Computed values

With r2SCAN+U, we obtain for Sr6YMn(BO3)6 (space group P-1) (T = 300 K) a frequency ω at which the normalized cumulative κ_L of 100 nm grains reaches 50% of 58 cm^-1 and a frequency ω at which the normalized cumulative κ_L of 100 nm grains reaches 90% of 178 cm^-1.
With r2SCAN meta-GGA, we obtain for NdY3S6 (space group P21/m) a centroid of the Nd-projected phonon DOS of 107 cm^-1, a centroid of the Y-projected phonon DOS of 147 cm^-1 and a centroid of the S-projected phonon DOS of 231 cm^-1.
With r2SCAN meta-GGA, we obtain for La6O8Se (space group R-3) a centroid of the La-projected phonon DOS of 135 cm^-1, a centroid of the O-projected phonon DOS of 320 cm^-1 and a centroid of the Se-projected phonon DOS of 166 cm^-1.
Calculations on electron transport in K3NO4 (space group Pnma) with r2SCAN + SOC yield an absolute Seebeck coefficient S(T = 600 K) at doping level N = 1e+18 cm⁻³ of -513 uV/K, an absolute Seebeck coefficient S(T = 600 K) at doping level N = 1e+19 cm⁻³ of -317 uV/K and an absolute Seebeck coefficient S(T = 600 K) at doping level N = 1e+20 cm⁻³ of -139 uV/K.
With r2SCAN meta-GGA, we obtain for ZnP2O6 (space group Cc) a low-frequency dielectric constant of 6.
With r2SCAN meta-GGA, we obtain for CuMg2(PO4)2 (space group P-1) (T = 300 K) a Λ_median of heat-carrying phonons of 47 nm, a median velocity of the phonons responsible for heat conduction of 3.3 km/s and a median relaxation time of heat-carrying phonons of 12 ps.
With PBEsol + SOC, we obtain for Sc3As2Te (space group P63/mmc) a high-energy cut-off of the phonon spectrum of 34 meV.
With r2SCAN+rVV10, we obtain for YAlC (space group Cmcm) a maximum phonon frequency of 648 cm^-1, a centroid of the phonon DOS of 322 cm^-1, a Debye temperature from the mean phonon frequency of 619 K, a maximum phonon gap width Δω_max of 71 cm^-1, a zero-point energy (ZPE) of 60.0 meV/atom and a c_v at 298 K of 0.469 J g⁻¹ K⁻¹.
Calculations on Li2FeF5 (space group C2/c) (T = 300 K) with r2SCAN+U yield a lattice thermal conductivity of 2.2 W m⁻¹ K⁻¹, a lattice thermal conductivity without isotope scattering of 2.2 W m⁻¹ K⁻¹, a lattice thermal conductivity at a crystallite size of 100 nm of 1.9 W m⁻¹ K⁻¹, a thermal diffusivity due to phonons of 0.66 mm²/s, a ρc_v of 3.26 MJ/(m³ K) and a heat-capacity-weighted mean anharmonic linewidth relative to frequency (%) of 7.0.
With HSE06 + SOC, we obtain for holes in Ag2GaBS4 (space group I-4) an absolute Seebeck coefficient S(T = 900 K) at doping level N = 1e+18 cm⁻³ of 786 uV/K, an absolute Seebeck coefficient S(T = 900 K) at doping level N = 1e+19 cm⁻³ of 588 uV/K, an absolute Seebeck coefficient S(T = 900 K) at doping level N = 1e+20 cm⁻³ of 390 uV/K and an absolute Seebeck coefficient S(T = 900 K) at doping level N = 1e+21 cm⁻³ of 200 uV/K.
With HSE06 + SOC, we obtain for holes in InGaN2 (space group Pmc21) an absolute Seebeck coefficient S(T = 900 K) at doping level N = 1e+18 cm⁻³ of 726 uV/K, an absolute Seebeck coefficient S(T = 900 K) at doping level N = 1e+19 cm⁻³ of 528 uV/K, an absolute Seebeck coefficient S(T = 900 K) at doping level N = 1e+20 cm⁻³ of 336 uV/K and an absolute Seebeck coefficient S(T = 900 K) at doping level N = 1e+21 cm⁻³ of 172 uV/K.
With r2SCAN meta-GGA, we obtain for the Zn 2p core level of ZrCu2Zn20 (space group Fd-3m) (reference: zinc, in space group 194) a binding energy below the Fermi energy of 1021.78 eV, a core-level shift of -0.02 eV, an initial-state shift of -0.01 eV and a final-state contribution to the CLS of -0.01 eV.